Computed values

DFT (PBEsol) predicts that Ga2ScYO4Se2 (space group I4mm, #107) (remark: doubtful) has a mean electronic dielectric constant ε_∞ of 5.943 and an isotropically averaged refractive index n(λ → ∞) of 2.438.
DFT (r2SCAN) predicts that K2CdThTeS3 (space group Pm) has a mean electronic dielectric constant ε_∞ of 5.010 and an isotropically averaged refractive index n(λ → ∞) of 2.238.